[r²SCAN+rVV10] Cs4RbBiNbO3 in P21/c: magnetic moment per atom = 0.00 μB/atom
[DFT (r2SCAN)] Ba4Sc2Hf2O11 in I4/mmm: heat of formation = -3.53 eV/atom